Simulation summary

* a-LuTaO4/GaN interface: r2SCAN with hybrid band edges (remark: a learned potential made the glass) valence band offset (VBO, barrier for holes from GaN into LuTaO4) 1.137 eV
* Hg0.0625Cd0.8125Mg0.125Se/AlSb heterojunction, coherently strained to (110)-oriented Hg0.125Zn0.875Te: HSE06 with spin–orbit coupling (remark: this method failed a lab check: barrier for electrons) conduction-band edge of AlSb above that of Hg0.0625Cd0.8125Mg0.125Se 1.322 eV
* cubic TiIr3(100)/cubic BaNbO3(100): r2SCAN+rVV10 work of separation per unit area 2.68 J m-2, closest atomic contact across the interface 2.08 angstrom, work function of TiIr3 minus that of BaNbO3 2.82 eV
* bcc Cr(110)/orthorhombic TiGe2(111): r2SCAN+rVV10 work of separation per unit area 3.50 J m-2, closest atomic contact across the interface 2.38 angstrom, work function of Cr minus that of TiGe2 0.54 eV
* face-centered cubic Ag(100)/tetragonal BaHfN2(001) stack: r2SCAN+rVV10 with HSE06 band edges (remark: this method failed a lab check: a barrier's change between two metals on one substrate) barrier height ΦBn 1.06 eV, barrier height ΦBp 1.08 eV
* YB6(111)/CuAu(101) interface: r2SCAN+rVV10 interface separation energy 2.00 J m-2, min(W_sep, 2γ_metal) 2.00 J m-2, angle of contact 65 °, interface spacing 1.65 angstrom
* R-3c AlF3(0001) on R-3 ZnPdF6(0001): r2SCAN+rVV10 with HSE06 band edges valence-band edge of AlF3 above that of ZnPdF6 -0.43 eV, conduction-band edge of AlF3 above that of ZnPdF6 6.42 eV
* trigonal GeO2(10-10)/cubic Ir(111): r2SCAN+rVV10 (remark: an idealized interface; this method failed its lab check) static (relaxed-ion) inverse interfacial capacitance -2.5 m²/F, ΔEOT (relaxed ions) -0.9 angstrom